Calculated properties

compound & symmetry & case & theory & result \\
\hline
MgCd3S2Se2 & Amm2 & - & HSE06 & lattice constant a 4.215 Å; lattice parameter b 8.439 Å; c-axis length 11.91 Å \\
AgAlS2 & P3m1 & substitutional Na on the Ag site, on 1 of 9 sublattice sites & r2SCAN & lattice constant a 3.523 Å; c-axis length 6.883 Å; mean distance between the dopant and its 4 nearest neighbours 2.671 Å; change in cell volume per atom 0.790 % \\
Ba2Pd3AgSb4 & P-4m2 & - & r2SCAN & lattice constant a 4.800 Å; c-axis length 10.89 Å \\
alpha-NiMoO4 & - & substitutional Mg on the Ni site (site 1 of 2), on 1 of 4 sublattice sites & r2SCAN & lattice constant a 9.591 Å; lattice parameter b 8.785 Å; c-axis length 7.628 Å; mean distance between the dopant and its 6 nearest neighbours 2.047 Å; change in cell volume per atom 0.772 % \\
Y3Si4 & Cmcm & - & PBEsol & lattice constant a 3.937 Å; lattice parameter b 10.42 Å; c-axis length 13.53 Å \\
Zr2Ti4NbN7 & Immm & - & r2SCAN & lattice constant a 3.076 Å; lattice parameter b 4.388 Å; c-axis length 21.66 Å \\
IrAlF6 & R-3 & substitutional Rh on the Ir site, on 1 of 4 sublattice sites & r2SCAN & lattice constant a 4.869 Å; c-axis length 13.15 Å; mean distance between the dopant and its 6 nearest neighbours 1.986 Å; change in cell volume per atom -0.385 % \\
Ti3C2O & C2/m & V substituting for Ti (site 1 of 2), 1 in 18 & r2SCAN & lattice constant a 5.261 Å; lattice parameter b 9.117 Å; c-axis length 5.283 Å; mean distance between the dopant and its 6 nearest neighbours 2.150 Å; change in cell volume per atom -0.535 % \\
W2RuB2 & P4/mbm & - & r2SCAN & lattice constant a 5.568 Å; c-axis length 3.611 Å \\
Ce3Rh2 & R-3 & - & PBEsol & lattice constant a 8.558 Å; c-axis length 15.92 Å; mass per unit volume 9.265 g/cm3; ⟨dNN⟩ 2.756 Å; minimum interatomic distance 2.725 Å \\
SrLaCu2As2 & P-3m1 & substitutional Ba on the Sr site, on 1 of 4 sublattice sites & r2SCAN & lattice constant a 4.202 Å; c-axis length 8.736 Å; mean distance between the dopant and its 12 nearest neighbours 3.357 Å; change in cell volume per atom 1.653 % \\
Mg2Rh & Cmcm & - & r2SCAN & lattice constant a 3.206 Å; lattice parameter b 13.60 Å; c-axis length 4.484 Å \\
β-PtO2 & Pnnm & Al substituting for Pt, 1 in 8 & r2SCAN & lattice constant a 4.561 Å; lattice parameter b 4.443 Å; c-axis length 3.114 Å; mean distance between the dopant and its 6 nearest neighbours 1.911 Å; change in cell volume per atom -1.857 % \\
TaNb7N4 & P3m1 & O substituting for N (site 2 of 4), 1 in 16 & r2SCAN & lattice constant a 3.112 Å; c-axis length 19.52 Å; mean distance between the dopant and its 6 nearest neighbours 2.231 Å; change in cell volume per atom -0.102 % \\
Zr2Ti3CrN6 & C2/m & - & PBEsol & lattice constant a 15.73 Å; lattice parameter b 3.066 Å; c-axis length 5.248 Å \\
Ta5VSn2 & P-4m2 & substitutional Mn on the vanadium site, on 1 of 4 sublattice sites & r2SCAN & lattice constant a 5.264 Å; c-axis length 5.217 Å; mean distance between the dopant and its 14 nearest neighbours 3.071 Å; change in cell volume per atom 0.225 % \\